Computed values

[r2SCAN+rVV10] (101) surface of α-cristobalite SiO2 with 4.9 Q³ silanols/nm², gain peak (mostly the symmetric C-H stretch of CH3 bonded to Si) in the infrared difference spectrum (after less before, reacting groups only, field normal to the surface, 20 cm-1 line width) of the step O-H* + SiMe3(NEt2) → O-SiMe2(NEt2)* + CH4, 1.6 nm² surface cell (remark: not checked against measurements; the product may have lower forms): IR intensity gain per cell, expressed as a single line of equal peak height = 19 km/mol
[hybrid DFT (HSE06)] monoclinic HfO2, In-Ta pair (In_{Hf}–Ta_{Hf}), charge +1, spin 1/2, about C1 symmetry, nucleus: In with 7 O at 2.11 to 2.37 Å, part of the defect, 2.2 Å from the atom with the most spin (remark: the isotropic part lacks core polarization): ¹¹⁵In isotropic hyperfine constant = -67.5 MHz, axial hyperfine parameter b for indium-115 (with A∥ = a + 2b) = -1.71 MHz